Computed values

a-Al2O3 slab with 7.2 surface OH per nm², reaction PhSH → SPh* + H* (by S-H scission; PhSH = benzenethiol), 10 Pa gas pressure, 1.11 nm² cell
functional: transition-state theory on ωB97M-V//r2SCAN+rVV10
remark: r2SCAN+rVV10 missed its lab check on sticking probabilities; one patch of a glass that a learned potential made; the product can fall back, so it assumes a further step that takes 1 s; the slab has a lower form; with estimated vibrations
log10 of the net rate per site in s⁻¹, ignoring competing reactions (150 °C): -4.4
log10 of the net rate per site in s⁻¹, ignoring competing reactions (250 °C): -6.5
log10 of the net rate per site in s⁻¹, ignoring competing reactions (350 °C): -7.9
log10 of the net rate per site in s⁻¹, ignoring competing reactions (450 °C): -8.9

methylated a-SiO2 slab modeling SiOCH, bearing 2.8 Si-CH3 groups and 1.4 OH groups per nm², reaction C3H9Si* + H2O → C3H10OSi + H* at a full inhibitor layer of (dimethylamino)trimethylsilane (bound by SiMe3(NMe2) + H* → SiC3H9* + C2H7N; 0.7 per nm²), 10 Pa gas pressure, 1.45 nm² cell
functional: transition-state theory on r2SCAN+rVV10
remark: this method missed its lab check on layers' densities and losses; one patch of a glass that a learned potential made; the slab may have a lower form
log10 of the net rate per site in s⁻¹, ignoring competing reactions (150 °C): -13.8
log10 of the net rate per site in s⁻¹, ignoring competing reactions (250 °C): -11.2
log10 of the net rate per site in s⁻¹, ignoring competing reactions (350 °C): -9.4
log10 of the net rate per site in s⁻¹, ignoring competing reactions (450 °C): -8.1

a-Ta2O5 slab with 4.7 surface OH per nm², reaction [C6H6N]* + MoO2Cl2 → Cl* + [C6H6N]MoO2Cl at a full inhibitor layer of aniline (bound by aniline + OH* → C6H6N* + H2O; 3.9 per nm²), less one molecule per cell,, 10 Pa gas pressure, 1.27 nm² cell
functional: transition-state theory on optB88-vdW//r2SCAN+rVV10
remark: not checked against measurements; in the adsorbed product the ligand only bridges to the surface; one patch of a glass that a learned potential made; the slab has a lower form; with estimated vibrations
log10 of the net rate per site in s⁻¹, ignoring competing reactions (250 °C): -1.0
log10 of the net rate per site in s⁻¹, ignoring competing reactions (400 °C): -1.0
log10 of the net rate per site in s⁻¹, ignoring competing reactions (550 °C): -1.0

Mo (110), bare, reaction Ru(EtCp)2 → C14H17Ru* + H* (by C-H scission; Ru(EtCp)2 = bis(ethylcyclopentadienyl)ruthenium) at a full inhibitor layer of ethanol (bound by EtOH → C2H5O* + ½ H2; 5.9 per nm²), less one molecule per cell,, 10 Pa gas pressure, 1.54 nm² cell
functional: transition-state theory on optB88-vdW//r2SCAN+rVV10
remark: not checked against measurements; assumes that the H is carried off; the reference layer relaxed to a lower form; with estimated vibrations
log10 of the net rate per site in s⁻¹, ignoring competing reactions (150 °C): -3.9
log10 of the net rate per site in s⁻¹, ignoring competing reactions (250 °C): -3.5
log10 of the net rate per site in s⁻¹, ignoring competing reactions (350 °C): -3.1

a-HfO2 slab with 6.7 surface OH per nm², reaction O-[C3H9Si]* + HfCp2Cl2 → O-Hf(C5H5)2Cl* + [C3H9Si]Cl (HfCp2Cl2 = dichlorobis(cyclopentadienyl)hafnium) at a full inhibitor layer of (dimethylamino)trimethylsilane (bound by SiMe3(NMe2) + H* → SiC3H9* + C2H7N; 2.5 per nm²), 10 Pa gas pressure, 1.19 nm² cell
functional: transition-state theory on HSE06-D3(BJ)//r2SCAN+rVV10
remark: not checked against measurements; a higher saddle may lie on the way; an unconfirmed saddle; one patch of a glass that a learned potential made; with estimated vibrations
log10 of the net rate per site in s⁻¹, ignoring competing reactions (150 °C): -31.1
log10 of the net rate per site in s⁻¹, ignoring competing reactions (250 °C): -25.2
log10 of the net rate per site in s⁻¹, ignoring competing reactions (350 °C): -21.2

amorphous Si3N4 with 4.3 NH2 and 4.3 NH per nm², reaction Mo(CO)6 → Mo(CO)5* + CO at a full inhibitor layer of butanal (bound by butanal → C4H8O*; 0.9 per nm²), 1.16 nm² cell, gas at 10 Pa
functional: transition-state theory on rev-vdW-DF2//r2SCAN+rVV10
remark: not checked against measurements; its edge-sharing tetrahedra may be unusually reactive; one patch of a glass that a learned potential made; the slab has a lower form; with estimated vibrations
log10 of the net rate per site in s⁻¹, ignoring competing reactions (150 °C): -9.1
log10 of the net rate per site in s⁻¹, ignoring competing reactions (250 °C): -7.4
log10 of the net rate per site in s⁻¹, ignoring competing reactions (350 °C): -6.3

W (110), bare, reaction Hf(NEtMe)4 → Hf(NEtMe)3* + NEtMe* (Hf(NEtMe)4 = tetrakis(ethylmethylamido)hafnium) at a full inhibitor layer of (dimethylamino)trimethylsilane (bound by SiMe3(NMe2) → SiC5H14N* + ½ H2; 2.0 per nm²), 10 Pa gas pressure, 1.48 nm² cell
functional: transition-state theory on r2SCAN+rVV10
remark: not checked against measurements; the inhibitors move aside, over an unknown barrier; the product can fall back, so it assumes a further step that takes 1 s; with estimated vibrations
log10 of the net rate per site in s⁻¹, ignoring competing reactions (150 °C): -27.6
log10 of the net rate per site in s⁻¹, ignoring competing reactions (250 °C): -26.3
log10 of the net rate per site in s⁻¹, ignoring competing reactions (350 °C): -25.3

bare Ru(0001), reaction Hf(NMe2)4 → Hf(NMe2)3* + NMe2* (Hf(NMe2)4 = tetrakis(dimethylamido)hafnium) at a full inhibitor layer of methanesulfonic acid (bound by MeSO3H → CH3SO3* + ½ H2; 5.7 per nm²), 1.57 nm² cell, gas at 10 Pa
functional: transition-state theory on rev-vdW-DF2//r2SCAN+rVV10
remark: not checked against measurements; a structure isn't fully relaxed; an inhibitor lifts off the surface, over an unknown barrier; from a constrained structure, not a true saddle; includes a rearrangement of the surface; the final products' energy is unknown; the inhibitors move aside, over an unknown barrier; with estimated vibrations
log10 of the net rate per site in s⁻¹, ignoring competing reactions (150 °C): -46.0
log10 of the net rate per site in s⁻¹, ignoring competing reactions (250 °C): -38.5
log10 of the net rate per site in s⁻¹, ignoring competing reactions (350 °C): -33.4